Crystal & System & Method & Remark & Result \\
\hline
pristine NiO(100) surface & ligand transfer O* + Hacac → O-H* + acac*, which hands acac to a top Ni atom (originally bonded to 5 O), in-plane supercell area: 1.38 nm2 & HSE06-D3(BJ)//r²SCAN+rVV10 & not checked against measurements & E_ads before reaction (negative = bound) -1.08 eV; E(product) − E(separated reactants) -1.23 eV \\
β-ZrF₄ (1̄11) facet & ligand transfer F* + SiBr4 → Br* + SiFBr3, which hands Br to a top Zr atom (originally bonded to 6 F), in-plane supercell area: 1.80 nm2 & ωB97M-V//r²SCAN+rVV10 & not checked against measurements & E_ads before reaction (negative = bound) -0.54 eV; net reaction energy including product desorption, relative to the separated reactants -0.23 eV; reaction energy to the adsorbed products, referenced to the separated reactants, excluding desorption -0.79 eV; reaction energy of the product desorption step 0.56 eV \\